Computed values

DFT (r2SCAN) predicts that a neutral vacancy on the Ca sublattice (V_Ca) in calcium selenate in Cmce (in the calcium-rich limit) has a defect formation energy without geometry optimisation of 12.91 eV and a net magnetic moment change Δμ of 2 μB.

hybrid DFT (HSE06) gives substitutional Co on the Zr site (Co_Zr) in orthorhombic zirconium tungsten phosphate (remark: further charges may be stable) an ε(2-/3-) − E_v of 5.12 eV and an E_c − ε(2-/3-) of 0.15 eV.

r²SCAN with HSE06 band edges predicts that F on O's site in Ba3SiO5 in I4/mcm (site 4c at 0 0 0, in the growth that favours it most) (remark: further charges may be stable) has a charge-state +1 formation energy (E_F at the VB maximum) of -3.27 eV.

hybrid DFT (HSE06) predicts that a C–Cd defect pair (C_N–Cd_Ga) in gallium nitride (remark: C_N–Cd_Ga(+4) may not be converged) has an ε(4+/2+) − E_v of 0.84 eV and an E_c − ε(4+/2+) of 2.36 eV.

r²SCAN with HSE06 band edges predicts that a vacancy on the Zn sublattice (V_Zn) in ordered Cd0.25Zn0.75S in P-43m has an ε(2+/0) − E_v of 0.59 eV, an E_c − ε(2+/0) of 2.35 eV, an ε(-/2-) − E_v of 1.22 eV and an E_c − ε(-/2-) of 1.72 eV.

r²SCAN with HSE06 band edges predicts that a vacancy on the O sublattice (V_O) in BaSm2PtO5 in P4/mbm (Wyckoff site 2b, x = 0, y = 0, z = 0.5) (remark: further charges may be stable; 4f levels left out) has an ε(2+/0) − E_v of 1.76 eV and an E_c − ε(2+/0) of 2.14 eV.

DFT (r2SCAN) gives a (001)-oriented La14MgIn surface in P4/mmm (La2MgIn termination above 4 La) a work function Φ of 2.78 eV.

r²SCAN with HSE06 band edges gives CaPt3O6 in Cmmm a p-type Fermi-level pinning energy relative to the valence band maximum of -1.14 eV and an n-type Fermi-level limit below the conduction band edge of -0.05 eV.

r²SCAN with HSE06 band edges predicts that Cl on O's site in karrooite (MgTi2O5) in Cmcm (site 8f at 0 0.05 0.11, in the growth that favours it most) (remark: further charges may be stable) has a charge-state +1 formation energy (E_F at the VB maximum) of -1.89 eV and a charge-state 0 formation energy (E_F at the VB maximum) of 2.08 eV.

DFT (r2SCAN) gives a (111)-oriented cubic Laves phase YbRh2 surface (a half-occupied layer of Rh termination above Yb) a work function Φ of 2.84 eV.

DFT (r2SCAN) predicts that a (100)-oriented CaPtSi surface in Pnma (Ca termination above Si) has a surface energy γ of 1.17 J m⁻².

DFT (r2SCAN) predicts that Al in dilute solid solution in SrNi4Sn2 in I4/mcm (remark: it replaces Sn; with a chemical potential of -0.54 eV for the replaced atom) has a heat of solution with respect to the pure elemental solute of -0.72 eV.

r²SCAN+rVV10 predicts that Fe and Se on each other's sites in β-FeSe in P4/nmm (charge: 0) (remark: ends as another defect, in which an exchanged atom lies far from the site that it was given) has a ΔE for site exchange of a nearby atom pair of 5.45 eV.

DFT (r2SCAN) gives a (11-22)-oriented CaAl12Si4O27 surface in P-3 (O (out of 3 O) termination above a half-occupied layer of O, 2 O (out of 3 O) and O) a Δz of surface O (positive away from the slab center) of -0.03 Å.

DD-RSH-CAM gives Cu vacancy in SrCuSeF in P4/nmm an ε(0/-) − E_v of 0.11 eV and an E_c − ε(0/-) of 3.34 eV.

DFT (r2SCAN) predicts that the (010) surface of La4O4Se3 in Amm2 (ending in Se (out of La4O4Se3) over La4O4Se (out of La4O4Se3) and La4O4Se3 and, on the other side, ending in 2 Se (out of La4O4Se3) over La4O4Se2 (out of La4O4Se3) and La4O4Se3) has a surface energy γ̄ (mean of top and bottom surfaces) of 0.98 J m⁻², an energy of occupied surface states above the valence band maximum of 0.30 eV and a mean surface stress (f_xx + f_yy)/2 (tension positive) of 0.7 N/m.